| Formula | Space group | System | Theory | Result |
|---|---|---|---|---|
| Mg3S2Se | Immm | (010) surface plane, 5.3 Å thin film | r²SCAN+D4 | calculated band gap 3.1 eV |
| TaRuRhGa | I-4m2 | (100) surface plane, 6.2 Å thin film | hybrid DFT (HSE06) | WF 4.5 eV |
| ZnNi2Se4 | I41/amd | Zn_Ni^{0} defect, 28-atom supercell, elemental reference states | DFT (r2SCAN) | formation energy -0.3 eV |
| Ti5Ta | P-62m | vanadium incorporated on the tantalum sublattice, sublattice concentration 1/6 | r²SCAN+SOC | electronic DOS in a window of about ±0.4 eV centered on the Fermi energy 1.322 states/eV per atom |